Computed values

DFT-r2SCAN gives an O atom (neighbours Zn at 1.98 Å (which has 4 O), In at 2.08 Å (5 O), In at 2.13 Å (5 O), In at 2.54 Å (4 O); 3.09 Å from the defect) at an O vacancy (charge 0; the missing O was bonded to 3 In; nearest metals In at 1.9 Å, In at 2.0 Å, In at 2.1 Å, Zn at 2.9 Å and Ga at 3.4 Å) in amorphous InGaZnO4 generated with a cooling rate of 3 K/ps (remark: such values missed their lab check; a learned potential made the glass) a ¹⁷O quadrupolar coupling constant C_Q of -2.83 MHz and an asymmetry parameter η of the electric field gradient tensor of 0.60.